Q: What does DFT (PBEsol) give for a sheet of In2SeS?
A: The formation energy is -0.49 eV/atom.

Q: What does DFT (PBEsol) give for zirconium silicide (ZrSi) [Cmcm]?
A: The formation energy is -0.53 eV/atom.
Experimentally, ZrSi (phase not stated) has a formation enthalpy of -35.3 kcal/mol, or -0.765 eV/atom (298 K).

Task: estimate the r2SCAN+rVV10 result for silver aluminum molybdenum oxide (AgAlMo2O8) [P2/c] (remark: doubtful: it includes the strain energy of another functional's geometry).
Answer: formation energy -2.21 eV/atom

Task: estimate the DFT (PBEsol) result for KLaHfFeO6 [F-43m].
Answer: formation energy -2.63 eV/atom

Task: estimate the r2SCAN+D4 result for lithium bismuth oxide (LiBiO2) [P4mm].
Answer: formation energy -1.59 eV/atom

Q: What does SCAN give for As2Pb2O7 [Fd-3m] (remark: doubtful: it includes the strain energy of another functional's geometry)?
A: The formation energy is -1.16 eV/atom.

Q: What does DFT (PBEsol) give for IrCu3 intermetallic [Cmmm]?
A: The formation energy is 0.14 eV/atom.

Task: estimate the DFT (PBEsol) result for ScAs [P63/mmc] (started as wurtzite).
Answer: formation energy -1.15 eV/atom
In experiments on ScAs (NaCl structure, Fm-3m), the formation enthalpy is -1.41 eV/atom.

Task: estimate the DFT-LDA result for Mg5HgS3Te3 [P3m1].
Answer: formation energy -0.94 eV/atom

Task: estimate the DFT (PBE) result for a freestanding sheet of HfSSe (remark: doubtful: it includes the strain energy of another functional's geometry).
Answer: formation energy -1.44 eV/atom

Task: estimate the DFT (r2SCAN) result for tantalum aluminum carbide (Ta3Al3C5) [P63/mmc].
Answer: formation energy -0.42 eV/atom

Task: estimate the DFT (PBEsol) result for half-Heusler ErAuSn [F-43m].
Answer: formation energy -0.84 eV/atom